r2SCAN+rVV10 predicts that KTaSe3 (P63mc) has a ratio of absorption cross-section to particle volume for a small sphere suspended in water at wavelengths of 400 to 700 nm of 18 μm²/μm³ and a ratio of absorption cross-section to particle volume for a small sphere suspended in water at wavelengths of 700 to 1350 nm of 2.6 μm²/μm³.